With DFT (r2SCAN), we obtain for Ir5Ta4Ti (P4/mmm, tetragonal) a colour CIELAB (L*) of 76, a colour CIELAB (a*) of -2, a colour CIELAB (b*) of -5 and a colour CIELAB (C*) of 6.
Calculations on ScMgNi (I4mm) with DFT (r2SCAN) yield a colour CIELAB (L*) of 72, a colour CIELAB (a*) of 6, a colour CIELAB (b*) of -7 and a colour CIELAB (C*) of 9.
Calculations on Ti2Te (I4/mmm) with DFT (r2SCAN) yield a colour CIELAB (L*) of 77, a colour CIELAB (a*) of 3, a colour CIELAB (b*) of -3 and a colour CIELAB (C*) of 5.
With DFT (r2SCAN), we obtain for YHf2N3 (Immm) a colour CIELAB (L*) of 95, a colour CIELAB (a*) of -12, a colour CIELAB (b*) of 38 and a colour CIELAB (C*) of 40.
Calculations on Ga2Zn2ZrSc (P-3m1, trigonal) with DFT (r2SCAN) yield a colour CIELAB (L*) of 75, a colour CIELAB (a*) of -1, a colour CIELAB (b*) of 5 and a colour CIELAB (C*) of 5.
Calculations on Ga12Rh6Sr (R-3m, rhombohedral) with DFT (r2SCAN) yield a colour CIELAB (L*) of 76, a colour CIELAB (a*) of 4, a colour CIELAB (b*) of 0.00 and a colour CIELAB (C*) of 4.
With DFT (r2SCAN), we obtain for Al3Ru2MnTi3 (P-62m, hexagonal) a colour CIELAB (L*) of 81, a colour CIELAB (a*) of -2, a colour CIELAB (b*) of 2 and a colour CIELAB (C*) of 3.
Calculations on Mg8PtCu2 (C2/m) with DFT (r2SCAN) yield a colour CIELAB (L*) of 91, a colour CIELAB (a*) of -1, a colour CIELAB (b*) of 3 and a colour CIELAB (C*) of 4.
Calculations on MgIrAl5 (P4/mmm) with DFT (r2SCAN) yield a colour CIELAB (L*) of 87, a colour CIELAB (a*) of -2, a colour CIELAB (b*) of 1 and a colour CIELAB (C*) of 3.
With DFT (r2SCAN), we obtain for SnZn2Rh4Ni (P4/mmm, tetragonal) a colour CIELAB (L*) of 81, a colour CIELAB (a*) of -1, a colour CIELAB (b*) of 2 and a colour CIELAB (C*) of 2.
With DFT (r2SCAN), we obtain for Ga4Pd3NiSr2 (P-4m2, tetragonal) a colour CIELAB (L*) of 85, a colour CIELAB (a*) of 1, a colour CIELAB (b*) of 5 and a colour CIELAB (C*) of 5.
With DFT (r2SCAN), we obtain for GaNiHf (P-62c, hexagonal) a colour CIELAB (L*) of 79, a colour CIELAB (a*) of -1, a colour CIELAB (b*) of 1 and a colour CIELAB (C*) of 2.